Simulation summary

monolayer InSe stacked on monolayer PbI₂ by r2SCAN+rVV10 with HSE06 band edges (remark: this method failed a lab check: barrier for holes) => valence-band offset (PbI₂ minus InSe) -0.346 eV
monolayer PtSSe stacked on monolayer PbFI by r2SCAN+rVV10 with HSE06 band edges (remark: this method failed a lab check: barrier for holes) => valence-band offset (PbFI minus PtSSe) -0.976 eV
monolayer CdPSe₃ stacked on monolayer MoSi₂N₄ by r2SCAN+rVV10 with HSE06 band edges (remark: this method failed a lab check: barrier for holes) => valence-band offset (MoSi₂N₄ minus CdPSe₃) 0.230 eV
monolayer Sb₂Te₃ stacked on monolayer WSSe by r2SCAN+rVV10 with HSE06 band edges (remark: this method failed a lab check: barrier for holes) => valence-band offset (WSSe minus Sb₂Te₃) -0.072 eV
monolayer PtSeTe stacked on monolayer WS₂ by r2SCAN+rVV10 with HSE06 band edges (remark: this method failed a lab check: barrier for holes) => valence-band offset (WS₂ minus PtSeTe) -0.954 eV
monolayer phosphorene stacked on monolayer PbFI by r2SCAN+rVV10 with HSE06 band edges (remark: this method failed a lab check: barrier for holes) => valence-band offset (PbFI minus phosphorene) -1.586 eV
monolayer GaTe stacked on monolayer Mo₀.₇₅W₀.₂₅S₂ by r2SCAN+rVV10 with HSE06 band edges (remark: this method failed a lab check: barrier for holes) => valence-band offset (Mo₀.₇₅W₀.₂₅S₂ minus GaTe) -0.501 eV
HfNI on PtSTe by r2SCAN+rVV10 with HSE06 band edges (remark: this method failed a lab check: barrier for holes) => valence-band offset (PtSTe minus HfNI) 0.304 eV